DFT results

| crystal | space group | case | functional | result |
|---|---|---|---|---|
| SrCu2Ga | R-3m | - | linear response in r2SCAN | electron-phonon coupling λ in r2SCAN 0.44 |
| CuAl$_{2}$ (copper dialuminide) | Immm | - | r2SCAN, from the optical spectrum | plasma energy of the free electrons 9.93 eV |
| VO(AsO4) | P4/n | - | r2SCAN+U | bulk modulus 42 GPa |
| TaBP2O9 | I-4c2 | - | r2SCAN | density 4.16 g/cm³; energy above competing phases 52 meV/atom; cohesive energy 6.18 eV/atom |
| Al$_{3}$Ge$_{3}$IO$_{12}$Tl$_{4}$ | P$\bar{4}$3n | temperature: 300 | Boltzmann equation in PET-MAD, on a structure that the potential relaxed and DFT didn't | mean lattice thermal conductivity at 300 K by the Boltzmann equation in a learned potential 0.85 W/(m K); lattice thermal conductivity in its best direction at 300 K by the Boltzmann equation in a learned potential 0.85 W/(m K); lattice thermal conductivity in its worst direction at 300 K by the Boltzmann equation in a learned potential 0.85 W/(m K); ratio of the best direction's lattice thermal conductivity to the worst's at 300 K by the Boltzmann equation in a learned potential 1.00; mean lattice thermal conductivity with one isotope of each element at 300 K by the Boltzmann equation in a learned potential 0.85 W/(m K); mean width of the phonons, as a share of their frequency, at 300 K by the Boltzmann equation in a learned potential 5.58 % |
| Sc2CN | R-3m | - | r2SCAN | bulk modulus 182 GPa |
| Ag$_{3}$Au$_{2}$Rb | Cmmm | - | r2SCAN | theoretical band gap 0.0 eV |
| La2IrSi | Amm2 | (001) surface | r2SCAN | surface energy 0.7 J/m2 |
| CuB6AsSe | Pmna | - | HSE06 | theoretical least direct gap 1.24 eV |
| C$_{5}$Ge$_{3}$Mo$_{4}$Zr$_{4}$ | P$\bar{3}$m1 | - | PBEsol | shear modulus 104 GPa; Young's modulus 268 GPa |
| YbFe3NiSb12 | R-3 | - | r2SCAN | bulk modulus 92 GPa |
| PdO$_{2}$ (palladium(IV) oxide) | Pnnm | - | r2SCAN | energy of formation -0.4 eV/atom |
| HgZnTe2 | I-42d | temperature: 600, bands: hse06, carriers: holes, doping: 19 | strained cells' levels (r2SCAN, without spin-orbit coupling) | holes' deformation potential 2.6 eV |
| tetragonal Lu4SiAsSe2 | I-4m2, no. 119 | spin-orbit: if heavy | the bands' velocities (r2SCAN, with PBEsol's spin-orbit correction) | plasma energy in r2SCAN, with any correction for spin-orbit coupling 3.82 eV |
| SrCaNi2H6 | Fm-3m | - | r2SCAN | least plasma energy over polarisations 5.04 eV; ratio of the second-greatest to the greatest of the three principal plasma energies 1; share of sunlight that a flat surface absorbs 43 %; transmittance of daylight through a film 200 nm thick 5 %; plasmonic quality −ε1/ε2 at 555 nm 0.00; reflectance at 555 nm 12 % |
| chalcopyrite MgP$_{2}$Sn | - | bands: hse06, direction: fastest, kelvin: 600, field: 100, length: 50 | ensemble Monte Carlo (on r2SCAN's valleys corrected by HSE06) | maximum drift velocity of electrons at 600 K 0.55 10⁷ cm/s; field at which electrons reach 90% of their maximum velocity at 600 K 19 kV/cm; field at the electrons' peak velocity at 600 K 27 kV/cm; fall of the electrons' velocity between the field of its maximum and twice that field at 600 K 20 %; drift velocity of electrons at 100 kV/cm and 600 K 0.35 10⁷ cm/s; mean energy of electrons at 100 kV/cm and 600 K 0.352 eV |